First-principles data

[r²SCAN+rVV10] amorphous SiO₂ film surface with an areal OH density of 4.1/nm², reaction BuNH2 → C4H10N* + H* (by N-H scission, opening one of the surface's Si-O bonds; BuNH2 = butylamine), cell footprint 1.45 nm² (remark: one patch of a glass that a learned potential made; the slab has a lower form): product-state length of the newly formed H–O bond = 0.97 Å, product-state length of the newly formed N–Si bond = 1.68 Å
[r²SCAN+rVV10] hydroxylated monoclinic ZrO2(-111), with 4.5 bridging OH per nm², carrying the product of O-H* + MoO2Cl2 → O-MoO2Cl* + HCl, reaction MoO2Cl* + H2 → (MoO2Cl·H2)* (with its H-H bond parted), cell footprint 1.33 nm² (remark: a structure isn't fully relaxed; the precursor's own reaction is doubtful): length of the new H-O bond in the product (shorter of two) = 0.96 Å, length of the new H-O bond in the product (longer of two) = 0.97 Å
[r²SCAN+rVV10] amorphous Al₂O₃ film surface with an areal OH density of 7.2/nm², reaction benzotriazole → C6H4N3* + H* (by N-H scission), cell footprint 1.11 nm² (remark: one patch of a glass that a learned potential made; other bonds change too; the slab has a lower form): product-state length of the newly formed H–O bond = 1.02 Å, product-state length of the newly formed N–Al bond = 2.33 Å
[r²SCAN+rVV10] amorphous HfO₂ film surface with an areal OH density of 6.7/nm², reaction Si(nBu)(OH)3 → C4H11O3Si* + H* (by O-H scission; Si(nBu)(OH)3 = butyltrihydroxysilane), cell footprint 1.19 nm² (remark: one patch of a glass that a learned potential made; other bonds change too; the product is barely a minimum): product-state length of the newly formed H–O bond = 1.06 Å, product-state length of the newly formed O–Hf bond = 2.35 Å